Task: estimate the one-shot HSE06 on r2SCAN+rVV10 orbitals and geometries result for a slab model of the orthorhombic Pca21 Hf0.5Zr0.5O2 (100) surface (free-standing, 6 cation layers) (P ∥ c, alternating Hf/Zr planes, 3 H2O(ads)/26 Å² on each face) (remark: not checked against measurements; some molecules are loosely bound and turn easily; sensitive to the arrangement of H; the k-mesh can miss a band edge).
Answer: IE (positive polar face) 6.16 eV, IE of the P⁻ face 7.46 eV, Eea (positively polarised face) 0.65 eV, electron affinity of the negative polar surface 1.95 eV and computed E_gap (counting any surface states) 5.51 eV

Task: estimate the HSE06 on r2SCAN+rVV10 geometries result for a slab model of the orthorhombic Pca21 ZrO2 (001) surface (free-standing, 6 cation layers) (in-plane lattice biaxially strained by -3%, c is the polar axis, negative face decorated with H⁺ and positive face with OH⁻, each at 1 per 25 Å²) (remark: not checked against measurements; sensitive to the arrangement of H; the k-mesh can miss a band edge).
Answer: IE (positive polar face) 6.75 eV, IE of the P⁻ face 7.45 eV, Eea (positively polarised face) 2.49 eV, electron affinity of the negative polar surface 3.19 eV and computed E_gap (counting any surface states) 4.26 eV

Q: What does one-shot HSE06 on r2SCAN+rVV10 orbitals and geometries give for a free-standing (110) film of 6 cation layers cut from tetragonal (P42/nmc) HfO2 (indexed on a 3.6 × 3.6 × 5.2 Å cell, at -1.5% biaxial strain, bare) (remark: this method missed its lab check; it may have no barrier to the lower form; only metastable; the k-mesh can miss a band edge)?
A: The bulk-referenced ionization potential (average of the two surfaces) is 9.09 eV.